First-principles data

Task: estimate the binary-encounter-Bethe (BEB) theory on Hartree-Fock orbitals with an ωB97M-V threshold result for gaseous AlH2Et (name: ethyldihydridoaluminium) (remark: this method missed its lab check).
Answer: peak total electron-impact ionisation cross-section 9.69 Å²

Q: What does optB88-vdW//rev-vdW-DF2 give for the reaction of adsorbed NH3 with adsorbed I to give adsorbed NH2 and adsorbed HI on Mo(321) pre-covered with 6.3 I atoms per nm² (slab cell with a surface area of 1.11 nm²) (remark: not checked against measurements; an adsorbed state may be short-lived)?
A: The reaction energy with each species adsorbed separately is 1.18 eV.

Q: What does LAK on r²SCAN geometries give for a Ga atom (bonded to 4 O; 3.33 Å from the defect) at an O vacancy holding two H (charge +2; as one H on metal and a hydroxyl; the missing O was bonded to 2 Ga and 1 Zn; nearest metals Ga at 1.8 Å, Ga at 1.9 Å, Zn at 3.2 Å, Ga at 3.4 Å and Ga at 3.5 Å) in amorphous Ga-Zn oxide (Ga:Zn = 2:1) (remark: such values missed their lab check; a learned potential made the glass; the sign means little, as η is near 1)?
A: The nuclear quadrupole coupling constant C_Q of ⁷¹Ga is 11.9 MHz.

Q: What does r2SCAN meta-GGA give for a Ca_Al-Hf_Al pair in wurtzite aluminium nitride [P63mc, no. 186] (ground-state structure at each charge state q) (remark: not checked against measurements)?
A: The relaxation volume of the defect with charge 0 is 19.9 Å3, the biaxial strain coefficient of the formation energy, (001) plane, tensile strain positive, charge state q = 0 is -499 meV/% and the slope of defect formation energy vs. axial tensile strain, uniaxial stress in the [100] direction, q = 0 is -178 meV/%.